First-principles data

second transition state in the aqueous cleavage of the Si-F bond of SiH3-F by water, 3 further explicit waters, in pure water, associative path; at this point: 2 H transfers
functional: ωB97M-V/SMD//B3LYP-D4
Si-F Wiberg bond order (bond to the leaving group): 0.42
charge of the central Si in Knizia's intrinsic atomic orbital scheme: 1.07 e
IAO partial charge of the leaving fluorine atom: -0.70 e

NiAl(110) (clean surface), In atom (bonded to 3 Cl, and to Ni of the surface) of intact adsorbed InCl3, 1.08 nm⁻² coverage
functional: r2SCAN ΔSCF on r2SCAN+rVV10 geometries
remark: not checked against measurements
XPS chemical shift of In 3d5/2 vs. In bonded to 3 Cl in InCl3(g) (adsorbate-free surface work function added): -4.00 eV
In 3d5/2 binding-energy shift excluding final-state relaxation, with the pre-adsorption surface work function added (reference: In bonded to 3 Cl in gas-phase InCl3): -1.16 eV
relaxation contribution to the In 3d5/2 chemical shift relative to In bonded to 3 Cl in the free InCl3 molecule, after addition of the adsorbate-free substrate's work function: -2.84 eV